First-principles data

Crystal & System & Functional & Remark & Result \\
\hline
hydroxyl-covered (-111) face of monoclinic-phase HfO$_{2}$ with 2.3 singly coordinated and 2.3 bridging OH species per nm² & reaction MoCl5 → MoCl4* + Cl*, supercell area 1.31 nm², p$_{gas}$ = 10 Pa & transition-state theory on HSE06-D3(BJ)//r2SCAN+rVV10 & r2SCAN+rVV10 missed its lab check on sticking probabilities; a higher saddle may lie on the way; an unconfirmed saddle; from a constrained structure, not a true saddle; includes a rearrangement of the surface; other bonds change too; the saddle covers only part of the step; the saddle may be that of another motion & Arrhenius activation energy of the reaction from the adsorbed state at 250 °C 0.26 eV; log10(k/s⁻¹) from the adsorbed state at 250 °C 10.1; base-10 logarithm of the per-site forward rate in s⁻¹ at 250 °C, assuming no reverse reaction 4.1 \\
clean TiN (100) facet & reaction MoO2Cl2 → MoO2Cl* + Cl* at a full inhibitor layer of pyridine (bound by pyridine → C5H4N* + ½ H2; 4.5 per nm²), supercell area 1.78 nm², p$_{gas}$ = 10 Pa & transition-state theory on r2SCAN+rVV10 & not checked against measurements; from a constrained structure, not a true saddle; the adsorbed precursor is ionized, so this holds only at about one per cell; the top may be a constrained point on the way into the layer; with estimated vibrations & Arrhenius activation energy of the reaction from the adsorbed state at 400 °C 0.51 eV; log10 of the frequency factor for reaction of the adsorbed molecule in s⁻¹ at 400 °C 10.9; log10(k/s⁻¹) from the adsorbed state at 400 °C 7.1; base-10 logarithm of the per-site forward rate in s⁻¹ at 400 °C, assuming no reverse reaction 2.8 \\
bare Ru(0001) & reaction HfCl4 → HfCl4* (between the inhibitors) at a full inhibitor layer of ethanol (bound by EtOH → C2H5O* + ½ H2; 5.7 per nm²), 1.57 nm² cell, gas at 10 Pa & transition-state theory on rev-vdW-DF2//r2SCAN+rVV10 & not checked against measurements; from a constrained structure, not a true saddle; the inhibitors move aside, over an unknown barrier; the top may be a constrained point on the way into the layer; with estimated vibrations & Arrhenius activation energy of the reaction from the adsorbed state at 250 °C 0.32 eV; log10(k/s⁻¹) from the adsorbed state at 250 °C 9.0 \\
low-cristobalite SiO$_{2}$(101) carrying 4.9 surface-bound Cl per nm² & reaction Cl* + RuO4 → RuO4Cl* (bound by one of its O in the place of that Cl), supercell area 1.63 nm², p$_{gas}$ = 10 Pa & transition-state theory on ωB97M-V//r2SCAN+rVV10 & r2SCAN+rVV10 missed its lab check on sticking probabilities & Arrhenius activation energy of the reaction from the adsorbed state at 250 °C 1.52 eV; log10(k/s⁻¹) from the adsorbed state at 250 °C -3.4; base-10 logarithm of the per-site forward rate in s⁻¹ at 250 °C, assuming no reverse reaction -11.6 \\
bare W(110) & reaction MoO2(acac)2 → C10H13MoO6* + H* (by C-H scission; MoO2(acac)2 = bis(acetylacetonato)dioxomolybdenum) at a full inhibitor layer of acetylacetone (enol) (bound by Hacac → C5H7O2* + ½ H2; 2.7 per nm²), less one molecule per cell,, 1.48 nm² cell, gas at 10 Pa & transition-state theory on optB88-vdW//r2SCAN+rVV10 & not checked against measurements; with estimated vibrations & Arrhenius activation energy of the reaction from the adsorbed state at 250 °C 0.48 eV; log10(k/s⁻¹) from the adsorbed state at 250 °C 8.5; log k$_{b}$ (base 10, backward reaction, s⁻¹) at 250 °C 8.3; log10 of the reaction probability at 250 °C 0.0 \\
clean Cu(110) surface & reaction Ru(tmm)(CO)3 → C7H5O3Ru* + H* (by C-H scission; Ru(tmm)(CO)3 = tricarbonyl(trimethylenemethane)ruthenium), supercell area 1.08 nm², p$_{gas}$ = 10 Pa & transition-state theory on optB88-vdW//r2SCAN+rVV10 & r2SCAN+rVV10 missed its lab check on sticking probabilities; a higher saddle may lie on the way; the adsorbed molecule has a nearly broken bond; with estimated vibrations & Arrhenius activation energy of the reaction from the adsorbed state at 250 °C 1.09 eV; log10(k/s⁻¹) from the adsorbed state at 250 °C 3.2 \\